Computed values

According to GGA-PBEsol, CoPdNi (P3m1) has a volume per atom of 12.0 Å³/atom.